δ-TiH2 (Fm-3m) (-3% biaxial strain in the (001) plane) was studied in r²SCAN, where its resistivity times mean free path, ρλ (in the basal plane) equals 16.28 10⁻¹⁶ Ω m², its resistivity times mean free path, ρλ (along c) equals 19.04 10⁻¹⁶ Ω m² and its mean in-plane stress, positive in tension equals -0.983 GPa.
Within LDA+U, ilmenite-type magnesium metastannate (R-3, No. 148) is found to have a volume of 11.2 Å³/atom.
Within GGA-PBEsol, ordered Sc<sub>0.5</sub>Ga<sub>0.5</sub>N (P3m1, No. 156) (+1% biaxial strain in the (0001) plane) is found to have a lattice constant a of 3.392 Å, a lattice constant c of 5.154 Å, a density of 4.614 g/cm³, a mean distance to the nearest neighbour of 1.989 Å, a shortest distance from Ga to its first shell of neighbours of 1.947 Å and a longest distance from Ga to its first shell of neighbours of 2.024 Å.
Within GGA-PBEsol, Au2S (Pn-3m) is found to have a shear modulus (Hill average) of 3.54 GPa, a Young's modulus (Hill average) of 10.46 GPa, an elastic constant C11 of 85.83 GPa, an elastic constant C12 of 80.19 GPa and an elastic constant C44 of 4.11 GPa.